DFT results

At the DFT (r2SCAN) level, Ca2Mg3Ga in R-3m shows an average net Bader charge per Ca atom of 1.26 e and an average net Bader charge per Ga atom of -2.45 e.
According to DFT (r2SCAN), tetragonal Ti2Sb in P4/nmm has an average net Bader charge per Ti atom of 0.91 e and an average net Bader charge per Sb atom of -1.83 e.